When In5GaN6 (space group Cm, no. 8) is calculated with HSE06, the energy of formation is 0.00 eV/atom.

When a neutral Sn vacancy in Zr5Sn3S (space group P63/mcm) (36-atom cell, from the pure elements) is calculated with MACE-MPA-0 (machine-learned potential), the defect formation energy is 3.26 eV.